## Rb3Mo2I9 (space group R3m)
r2SCAN+rVV10 results
largest atomic moment: 2.28 μB
magnetisation: 0.12 T

## rubidium gadolinium oxide Rb3Gd2O5 (space group P2/m)
r2SCAN results
largest atomic moment: 6.86 μB
magnetisation: 0.00 T
lead of parallel spins over the best other order: -4 meV per magnetic atom

## NpGeO4 (space group I4_1/amd)
PBE results
largest atomic moment: 2.64 μB
magnetisation: 0.42 T
lead of parallel spins over the best other order: 11 meV per magnetic atom

## actinium cobalt oxide AcCoO3 (space group Pm-3m)
r2SCAN+U results
largest atomic moment: 2.03 μB
magnetisation: 0.39 T
size of the spin polarisation at Fermi level: 100 %
lead of parallel spins over the best other order: 44.4 meV per magnetic atom

## CsCl-type USb
r2SCAN results
largest atomic moment: 2.72 μB
magnetisation: 0.66 T
size of the spin polarisation at Fermi level: 58 %
lead of parallel spins over the best other order: 136 meV per magnetic atom
experiment: USb (Fm-3m): ordered moment = 2.73 μB (for U)

## CuSiO3 (space group Pmma)
r2SCAN results
largest atomic moment: 0.71 μB
magnetisation: 0.00 T
lead of parallel spins over the best other order: -2 meV per magnetic atom

## tungsten iron nickel boride W4FeNiB4 (space group P4/mnc)
r2SCAN results
largest atomic moment: 2.24 μB
magnetisation: 0.00 T
size of the spin polarisation at Fermi level: 0.0 %
lead of parallel spins over the best other order: -45 meV per magnetic atom

## NiMnO4H2 (space group C2/m)
r2SCAN+rVV10 results
largest atomic moment: 2.54 μB
magnetisation: 0.00 T
lead of parallel spins over the best other order: -35 meV per magnetic atom

## TiVO4 (space group P21)
r2SCAN+rVV10 results
largest atomic moment: 0.74 μB
magnetisation: 0.19 T
lead of parallel spins over the best other order: 2 meV per magnetic atom

## iron molybdenum oxide FeMoO4 (space group P-1)
r2SCAN+U results
largest atomic moment: 3.98 μB
magnetisation: 0.00 T
lead of parallel spins over the best other order: -61 meV per magnetic atom

## nickel oxide Ni7O8 (space group Cmmm)
r2SCAN+U results
largest atomic moment: 1.68 μB
magnetisation: 0.33 T
size of the spin polarisation at Fermi level: 100 %
lead of parallel spins over the best other order: -35 meV per magnetic atom

## vanadium oxide VO2 (space group C2/m)
PBE results
largest atomic moment: 0.96 μB
magnetisation: 0.00 T
lead of parallel spins over the best other order: -13 meV per magnetic atom